formula  symmetry  system  functional  remark  result
4H-SiC  P63mc  interstitial W, net spin 0 μB at charge +4 and 1 μB at charge +3  DD-r2SCAN  an unsure charge correction; such values missed their lab check  emission width at 0 K (electron capture at charge +4) 0.38 eV
clean Ni(111) surface after uptake of 9.6 H atoms/nm²  -  periodic surface cell, 0.62 nm² in area  r2SCAN+rVV10  from a provisional projection; its electronic state is in doubt  mean H-Ni ICOHP (added H bonded to 3 Ni, in an hcp hollow) -1.50 eV; mean H-Ni bond order ICOBI (added H bonded to 3 Ni, in an hcp hollow) 0.21
Cu–Pb pair (neutral atoms, isolated)  -  lowest-energy electronic solution found, vs. two non-interacting atoms  scalar-relativistic ωB97M-V  not checked against measurements; lacks spin-orbit coupling, which matters here  interaction energy (1.6 Å apart) 12.22 eV; interaction energy (1.8 Å apart) 3.722 eV; interaction energy (2 Å apart) 0.122 eV; interaction energy (2.2 Å apart) -1.330 eV
aminated monoclinic HfO2(001), with 3.8 bridging NH2 and 3.8 bridging OH per nm²  -  recoil ejection of OH from the surface, 1.06 nm² cell, 0 K, one simulation of a 8.422 eV kick along the outward normal to the whole OH unit, which is anchored by 2 O-Hf bonds and whose O sits 1.69 Å below the top atom  r2SCAN molecular dynamics  -  magnetic moment within the OH's atomic spheres (at 51.53 fs) 0.33 μB; magnetic moment within the OH's atomic spheres (at 63.35 fs) 0.36 μB; magnetic moment within the OH's atomic spheres (at 75.2 fs) 0.38 μB